First-principles data

Task: estimate the r2SCAN+rVV10 result for the band of the Si-O stretch of O bonded to Hf and Si (mixed with the Hf-O stretch of O bonded to Hf and Si; one mode per cell) at the reacting site before the step O-HfCl3* + HCOOH → O-HfCl2(O2CH)* + HCl (earlier: HfCl4 binds at O-H and loses Cl as HCl) on hydroxylated α-cristobalite SiO2(101) (single silanols, 4.9 OH/nm²) (1.6 nm² cell).
Answer: average length of the stretching bonds 1.620 Å, Cartesian force constant of the bonded pair projected onto the bond axis 23.5 eV/Å² and contribution of the assigned motion to the band 53 %